DFT results

| crystal | system | functional | theoretical Eg^dir [eV] |
|---|---|---|---|
| (001)-oriented scheelite-type rubidium perrhenate surface | 13.0 Å film | r2SCAN | 4.721 |